Formula, Space group, Case, experiment, Theory, Result
O5RuTa, P2_1/c, -, -, r2SCAN+rVV10, theoretical density 7.50 g cm⁻³; formation energy ΔEcp relative to the most competing phases 68 meV per atom; E_coh 6.22 eV per atom; DOS(EF) 0.21 per eV per atom
GaMn2Ni3, P-3m1, -, -, r2SCAN meta-GGA, theoretical density 8.21 g cm⁻³; formation energy ΔEcp relative to the most competing phases 170 meV per atom; E_coh 4.06 eV per atom; DOS(EF) 0.39 per eV per atom
Mn2S4V, I4/mmm, -, -, r2SCAN+rVV10, theoretical density 4.00 g cm⁻³; formation energy ΔEcp relative to the most competing phases 111 meV per atom; E_coh 4.44 eV per atom; DOS(EF) 0.25 per eV per atom
CuLa2O5Sr, P4/mbm, -, -, r2SCAN meta-GGA, theoretical density 6.35 g cm⁻³; formation energy ΔEcp relative to the most competing phases 69 meV per atom; E_coh 5.93 eV per atom
LuYCo2C2, P-4m2, -, -, r2SCAN meta-GGA, theoretical density 7.61 g cm⁻³; formation energy ΔEcp relative to the most competing phases 2 meV per atom; E_coh 5.90 eV per atom; DOS(EF) 0.50 per eV per atom
F4FeLi2, C2, -, -, r2SCAN+U, theoretical density 2.93 g cm⁻³; formation energy ΔEcp relative to the most competing phases 131 meV per atom
BaGe2Y, P2_1/m, -, -, r2SCAN meta-GGA, theoretical density 5.69 g cm⁻³; formation energy ΔEcp relative to the most competing phases 90 meV per atom; E_coh 4.24 eV per atom; DOS(EF) 0.59 per eV per atom
Fe2Ge2La, I4/mmm, -, -, DFT (PBEsol), theoretical density 7.89 g cm⁻³; formation energy ΔEcp relative to the most competing phases -9 meV per atom; DOS(EF) 0.71 per eV per atom
TeO2 (tellurium dioxide), Pbcn, -, "TeO2 (P41212): cohesive energy 3.495 eV per atom; TeO2 (paratellurite, P41212): density 5.99 g/cm³ (298 K)", r2SCAN meta-GGA, theoretical density 4.96 g cm⁻³; formation energy ΔEcp relative to the most competing phases 18 meV per atom; E_coh 3.69 eV per atom
Au2O6RuSc, Pn-3, -, -, r2SCAN meta-GGA, theoretical density 9.18 g cm⁻³; formation energy ΔEcp relative to the most competing phases 88 meV per atom; E_coh 4.73 eV per atom; DOS(EF) 0.30 per eV per atom
Fe11O20Ti4, C2/c, -, -, r2SCAN+U, theoretical density 4.80 g cm⁻³; formation energy ΔEcp relative to the most competing phases 20 meV per atom
La4BiSbO10, Pnma, no spin, -, r2SCAN+rVV10, theoretical density 7.09 g cm⁻³; E_coh 6.17 eV per atom